Relaxed structures from a DFT study of Ru on Ti's site in TiO2 (P42/mnm)

They can include metastable forms, forms that only their symmetry keeps from distorting, and reference structures, such as a clean host or a free molecule. Many lattices were held, and may come from another functional. Learned potentials proposed many of the starting structures, and made any amorphous part.

A supercell with the defect (96 O, 1 Ru and 47 Ti atoms, charge +1, net moment 3 μB), relaxed in HSE06:
144
Lattice="0 9.1924 8.8595 9.1924 0 -8.8595 0 9.1924 -8.8595" pbc="T T T"
O 7.791 7.791 -14.772
O 8.298 5.491 -13.289
Ti 6.904 6.898 -13.274
O 5.491 8.298 -13.289
O 8.301 10.083 -13.294
O 7.79 7.789 -11.814
Ti 4.605 9.186 -11.812
Ti 9.191 9.19 -11.787
O 6.003 10.598 -11.814
O 7.787 12.381 -11.814
O 8.297 5.49 -10.337
Ti 6.896 6.884 -10.329
O 5.491 8.297 -10.337
O 3.703 10.087 -10.335
O 8.301 10.084 -10.337
Ti 6.894 11.498 -10.34
O 5.488 12.896 -10.335
O 8.297 14.682 -10.335
O 7.784 3.193 -8.859
Ti 4.598 4.594 -8.856
O 5.999 5.997 -8.86
O 3.194 7.783 -8.86
O 7.788 7.787 -8.86
Ti 4.605 9.2 -8.858
O 6.003 10.596 -8.859
O 3.183 12.374 -8.859
O 7.787 12.382 -8.86
Ti 9.179 13.797 -8.856
O 8.301 0.89 -7.403
Ti 6.869 2.311 -7.39
O 5.488 3.703 -7.383
O 3.704 5.488 -7.383
O 8.297 5.49 -7.382
Ti 2.325 6.868 -7.385
Ti 6.896 6.89 -7.385
O 0.891 8.302 -7.403
O 5.491 8.297 -7.382
O 3.703 10.087 -7.384
O 8.3 10.084 -7.382
Ti 2.316 11.508 -7.367
Ti 6.891 11.495 -7.38
O 5.489 12.897 -7.384
O 8.299 14.682 -7.384
Ti 6.877 16.098 -7.357
O 6.005 1.403 -5.909
O 3.192 3.192 -5.904
O 7.789 3.186 -5.909
Ti 4.6 4.593 -5.889
Ti 9.184 4.592 -5.904
O 1.404 6.005 -5.909
O 6 5.999 -5.904
O 3.187 7.788 -5.909
O 7.79 7.789 -5.905
Ti 0.011 9.198 -5.857
Ti 4.598 9.193 -5.907
O 1.4 10.592 -5.911
O 6.002 10.598 -5.905
O 3.191 12.383 -5.91
O 7.787 12.382 -5.905
Ti 4.6 13.792 -5.915
Ti 9.19 13.793 -5.908
O 6.001 15.194 -5.91
O 3.701 0.894 -4.43
Ti 6.894 2.3 -4.431
O 0.895 3.7 -4.429
O 5.488 3.703 -4.429
O 3.704 5.488 -4.428
O 8.298 5.49 -4.43
Ti 2.305 6.89 -4.429
Ti 6.897 6.901 -4.44
O 0.892 8.3 -4.434
O 5.491 8.298 -4.429
O 3.701 10.086 -4.43
O 8.3 10.084 -4.425
Ti 2.29 11.486 -4.417
Ti 6.888 11.498 -4.426
O 0.895 12.894 -4.43
O 5.488 12.896 -4.431
O 3.704 14.681 -4.43
Ti 2.299 16.087 -4.424
O 3.191 3.19 -2.95
Ti 0.005 4.593 -2.951
O 1.405 6.002 -2.954
O 6.001 6.002 -2.95
O 3.19 7.787 -2.954
Ti 4.591 9.194 -2.954
Ti 9.184 9.192 -3.007
O 1.402 10.595 -2.955
O 6.005 10.596 -2.95
O 3.192 12.385 -2.955
O 7.788 12.379 -2.95
Ti 0.006 13.795 -2.951
Ti 4.59 13.792 -2.972
O 1.402 15.198 -2.951
O 6 15.192 -2.956
O 3.187 16.981 -2.951
Ti 4.592 4.593 -2.947
O 7.792 7.792 -2.949
Ti 2.314 2.297 -1.498
O 0.894 3.702 -1.476
O 3.704 5.487 -1.475
Ti 2.3 6.888 -1.473
Ti 6.874 6.886 -1.493
O 0.892 8.3 -1.478
O 5.489 8.297 -1.476
O 3.702 10.087 -1.477
O 8.302 10.081 -1.456
Ti 2.29 11.5 -1.472
Ti 6.861 11.52 -1.472
O 0.895 12.894 -1.478
O 5.488 12.896 -1.476
O 3.704 14.681 -1.476
Ti 2.329 16.064 -1.464
O 0.891 17.494 -1.455
O 1.383 1.382 -0.001
Ti 0.004 4.587 0
Ti 4.602 4.601 -0.001
O 1.405 6.002 0
O 6.008 6.009 -0.001
O 3.189 7.788 0
O 7.809 7.809 0
Ti 0 9.192 -0.002
Ti 4.582 9.188 -0.002
O 1.403 10.597 0
O 5.998 10.601 0
O 3.193 12.387 0
O 1.409 15.191 0
O 0.895 3.702 1.476
O 3.704 5.488 1.475
Ti 2.298 6.884 1.484
O 0.891 8.3 1.477
O 5.49 8.297 1.475
O 3.701 10.087 1.477
Ti 2.296 11.501 1.472
O 0.895 12.894 1.478
Ti 0 9.192 2.923
O 1.405 6.002 2.954
O 3.189 7.787 2.954
Ti 4.587 9.198 2.957
O 1.402 10.595 2.954
O 0.891 8.3 4.434
Ti 2.287 11.484 4.417
O 1.401 10.592 5.912
Ru 0.002 9.192 8.856
